DFT results

* ferroelectric Pca2_1 Hf$_{0.5}$Zr$_{0.5}$O$_2$(001) film sandwiched between O-terminated IrO$_2$(100) electrodes under short-circuit conditions, 8 cation planes thick, ordered alloy, rutile IrO2 strained to fit the film, abrupt single-domain model, polarization counted from cubic fluorite, with 1/2 N added for each outermost cation at its top interface, polarized away from the top interface: LDA on r2SCAN+rVV10 geometries (remark: not checked against measurements; an electrode reconstructed; the reference film became distorted at an interface; includes any change in the interface's reconstruction) energy change from the stoichiometric interface (relative to N2 at 0 K, uncorrected) 1.65 eV per N added
* amorphous ternary oxide containing gallium and zinc in a mole ratio of 5 to 1, Ga atom (bonded to 5 O; 3.92 Å from the defect) at interstitial H (charge -1; as H on metal; nearest metals Ga at 1.5 Å, Ga at 2.5 Å, Ga at 2.8 Å, Ga at 2.9 Å and Ga at 2.9 Å): DFT-r2SCAN (remark: such values missed their lab check; a learned potential made the glass; usually not the lowest form at this charge; includes a lasting rearrangement of the glass) quadrupole coupling C_Q of ⁷¹Ga -12.7 MHz, field-gradient asymmetry η 0.63
* InP (001) (clean, 2x4 mixed-dimer reconstruction), neutral Cd atom on In's site, 2.77 nm² supercell: rev-vdW-DF2//r2SCAN+rVV10 (remark: r2SCAN+rVV10 missed its lab check) segregation energy from the sixth atomic layer to the top atomic layer (negative if favourable) -0.43 eV, segregation energy from the sixth atomic layer to the second atomic layer (a fourfold site next to one cation) (negative if favourable) -0.17 eV, segregation energy from the sixth atomic layer to the second atomic layer (a fourfold site next to two cations) (negative if favourable) -0.29 eV, segregation energy from the sixth atomic layer to the second atomic layer (a threefold site next to one cation) (negative if favourable) -0.52 eV, segregation energy from the sixth atomic layer to the fourth atomic layer (negative if favourable) -0.19 eV
* polar orthorhombic (Pca21) Hf0.5Zr0.5O2 with Al on 3.12% of the cation sites and H on 1.56% of the anion sites, stress-free, one quasi-random Zr16Hf15AlO63H cell, single domain, axis 1 the long one and 3 along the polarization as counted from fluorite: DFT (LDA) (remark: not checked against measurements) elastic constant C44 90 GPa, elastic constant C55 94 GPa, elastic constant C66 133 GPa
* clean (10$\bar{1}$0) facet of AlN, etch step CH2F2(g) → CH2 (on 1 N) + 2 F (each on 1 Al), with the surface's Al-N formed, and Al-N parted (CH2F2 breaking its C-F bond), cell area 0.93 nm²: rev-vdW-DF2//r2SCAN+rVV10 (remark: not checked against measurements; crowded by its periodic images) activation barrier (from the adsorbed state) 0.75 eV, transition-state energy (relative to the separated reactants) -0.08 eV, reverse barrier 5.26 eV
* RhF$_6$* on Si-precovered Rh(111), 9.9 Si nm⁻², supercell area of 1.01 nm²: RPBE//rev-vdW-DF2 (remark: the same calculation in rev-vdW-DF2 missed its lab check on clean surfaces; an adsorbed state may be short-lived; it may split as it lands) adsorption energy (negative if bound) -6.51 eV, change in adsorption energy from the clean surface (positive if weaker) -3.45 eV
* bare monoclinic HfO2(001), C atom (bonded to 3 C, and to Hf of the surface) of intact adsorbed Ru(EtCp)2, coverage 0.95 per nm²: r2SCAN+rVV10 (remark: the surface is metastable, as it has a lower form; partly dissociated, with a bond stretched by over 18%; a bond of the surface opens) shortest bond length C-C 1.40 Å, longest bond length C-C 1.50 Å, bond length C-Hf (to the surface) 2.74 Å, height above the adsorbate-free surface's top heavy atom 1.9 Å
* diffusion of the interstitial H along the coincidence interface of tetragonal MoSi2(110) with Ti-terminated TiN(111), coincidence-site match of 4:9 surface cells, θ = 0.1°, TiN strain 0.9%, 0.6%: RPBE (remark: the same calculation in r2SCAN missed its lab check; an idealized interface) segregation energy from the same defect in bulk MoSi2 (negative if bound) -1.23 eV
* bare (111)-oriented gold surface, ordered monolayer of the phosphonic acid C18H39O3P (R-PO(OH)2 → RPO3* + H2, R = octadecyl), 3.92 molecules/nm², 2 per cell: rev-vdW-DF2 (remark: this kind of calculation missed its lab check; without the herringbone reconstruction) monolayer thickness (from the uncoated surface's top atom to the molecules', not counting H) 19.5 Å
* rutile tin dioxide, Mg substitutional on Sn, net spin moment: 1 μB for charge -1, 0 μB for charge -2: DD-r2SCAN (remark: the carrier changes its orbital on the way; such barriers missed their lab check, and real ones can be far lower) classical capture barrier from the configuration-coordinate curves (electron capture at charge -1) 0.10 eV, Marcus capture barrier (electron capture at charge -1) 0.15 eV, Marcus capture barrier (hole capture at charge -2) 0.08 eV
* normal Si-O bond in the near-interface region of the SiO$_2$/4H-SiC(11$\bar{2}$0) stack, 0.2 Å into the 4H-SiC from interface 1, total charge 0, reaction: Si-O + H2 → Si-H + H-O: HISS (remark: one path at one site in one model; not checked against measurements) energy of the initial state relative to the neutral site alone and H2 in the gas 0.07 eV, energy of the transition state relative to the neutral site alone and H2 in the gas 3.35 eV, energy of the final state relative to the neutral site alone and H2 in the gas 1.79 eV
* hydroxylated (001) surface of anatase TiO$_2$, bearing 4.7 terminal OH groups per square nanometre, reaction O-Ti(NEtMe)3* + H2O → O-Ti(NEtMe)2(OH)* + HNEtMe (co-reactant's ligand exchange; following O-H* + Ti(NEtMe)4 → O-Ti(NEtMe)3* + HNEtMe; the grafted Ti is bonded to one O of the surface), 1.28 nm² supercell: r2SCAN+rVV10 (remark: this method missed its lab check on barriers; a barrierless path may exist; a higher saddle may lie on the way; the saddle covers only a later part of the step; the saddle covers only part of the step; the starting surface has a lower form) reverse barrier (from an intermediate) 0.16 eV
* Al$_2$SbAs in P$\bar{4}$m2, interstitial N, atomically ordered alloy: r2SCAN+rVV10 with HSE06 band edges (remark: a lower state may be missing; spin-orbit coupling matters here, and is left out; a charge may not be stable) transition level above valence band (-2/-3) 1.10 eV, transition level below conduction band (-2/-3) 0.23 eV
* decomposition of surface-bound Al(CH2CHCH2)Cl2 to surface-bound AlCl2 and CH2CHCH2 on aluminum-terminated NiAl(100): RPBE//rev-vdW-DF2 (remark: this method puts whole depositions too far uphill) reaction energy (each species adsorbed separately) -0.56 eV
* bixbyite In2O3 in Ia-3, C on O's site, net spin 1 μB at charge +5 and 0 μB at charge +4, in a metastable form at charge +4: HISS (remark: it has rearranged away from the named sites; one charge is never the lowest (negative U); the same atoms are lower as another defect; an unsure charge correction; the host also self-traps holes; such values missed their lab check) vertical emission energy if radiative (hole capture at charge +4) 1.05 eV
* β-gallium oxide, Fe–Ge defect pair (Fe$_{Ga}$–Ge$_{Ga}$), energetically preferred configuration in each charge state: DFT-HSE06 (remark: the supercell may bias an open shell's anisotropy; not checked against measurements) slope of the formation energy with tensile biaxial strain in the (001) plane (charge 0) -74 meV/%, slope of the formation energy with tensile strain under uniaxial stress along [100] (charge 0) -18 meV/%